First-principles data

Li3PaU2S6 in C2/m was studied in DFT (r2SCAN), where its DOS at EF with SOC equals 0.25 per eV per atom.
Within DFT (r2SCAN), Pt3AuZn8 in I4/mmm is found to have a DOS at EF with SOC of 0.27 per eV per atom.
NbNi3Au2 in Cmmm was studied in DFT (r2SCAN), where its DOS at EF with SOC equals 0.57 per eV per atom.
Within DFT (r2SCAN), Mg3In4Sn in C2/m is found to have a DOS at EF with SOC of 0.39 per eV per atom.